{"formula": "scandium orthovanadate", "sg": "No. 14", "xc": "r2SCAN", "mean Bader basin volume (Sc) [Å³]": 8.4, "mean Bader basin volume (V) [Å³]": 6.2, "mean Bader basin volume (O) [Å³]": 12.5}
{"formula": "C₁₂H₈Cl₂N₂", "sg": "No. 14", "xc": "r2SCAN+rVV10", "mean Bader basin volume (C) [Å³]": 10.3, "mean Bader basin volume (H) [Å³]": 6.3, "mean Bader basin volume (N) [Å³]": 14.7, "mean Bader basin volume (Cl) [Å³]": 29.1}
{"formula": "AlBiO₆Sb", "sg": "No. 163", "xc": "r2SCAN", "mean Bader basin volume (Bi) [Å³]": 15.6, "mean Bader basin volume (Al) [Å³]": 3.2, "mean Bader basin volume (Sb) [Å³]": 8.9, "mean Bader basin volume (O) [Å³]": 13.2}
{"formula": "CdCsPuS₃", "sg": "No. 63", "xc": "r2SCAN+rVV10", "mean Bader basin volume (Cs) [Å³]": 37.8, "mean Bader basin volume (Cd) [Å³]": 18.8, "mean Bader basin volume (Pu) [Å³]": 20.6, "mean Bader basin volume (S) [Å³]": 32.5}